Computed values

1. O vacancy near the a-Al₂O₃/SnO(001) interface, 2.7 Å into the amorphous Al2O3 from interface 1, total charge 0, reaction: the O vacancy + H2 → 2 H on its cations: r2SCAN+rVV10 (remark: one path at one site in one model; the products have a lower arrangement; not checked against measurements) energy of the final state relative to the neutral site alone and H2 in the gas -1.11 eV
2. O-vacancy defect near the interface of an amorphous ZrO₂ film on amorphous Al₂O₃, 1.8 Å into the amorphous ZrO2 from interface 1, total charge 0, reaction: the O vacancy + H2 → 2 H on its cations: HISS (remark: one path at one site in one model; not checked against measurements) energy of the final state relative to the neutral site alone and H2 in the gas -1.21 eV
3. vacant oxygen site near the boundary between the Al₂O₃ overlayer and indium-terminated InP(001), 0.1 Å into the amorphous Al2O3 from interface 1, the upper cation-terminated (001) face of InP against Al2O3, total charge 0, reaction: the O vacancy + H2 → 2 H on its cations: DFT-r2SCAN (remark: one path at one site in one model; the products have a lower arrangement; not checked against measurements) energy of the final state relative to the neutral site alone and H2 in the gas 0.62 eV
4. vacant oxygen site near the boundary between the HfO₂ overlayer and gallium-terminated GaAs(001), 0.1 Å into the GaAs from interface 1, the upper cation-terminated (001) face of GaAs against HfO2, total charge 0, reaction: the O vacancy + H2 → 2 H on its cations: DFT-HSE06 (remark: one path at one site in one model; the products have a lower arrangement; not checked against measurements) energy of the final state relative to the neutral site alone and H2 in the gas 0.77 eV
5. a regular Si-O bond near the interface of HfO2/SiO2 on Si(110), 1.0 Å into the amorphous SiO2 from interface 1, the upper (110) face of Si against SiO2, total charge 0, reaction: among the atoms of Si-O + H2, a step that breaks H-H and forms O-H and Si-H: HISS (remark: one path at one site in one model; may include a change elsewhere in the stack; not checked against measurements) energy of the final state relative to the neutral site alone and H2 in the gas 1.85 eV